We ran PBE on tetragonal Pb₂TiSnO₆ in P4/mmm (remark: doubtful: it includes the strain energy of another functional's geometry) and found that its heat of formation is -1.78 eV atom⁻¹. We ran r2SCAN on BeCd4Se2Te3 in Cm (-1% uniaxial strain along [001]) and found that its cell volume per atom is 29.7 Å³ per atom.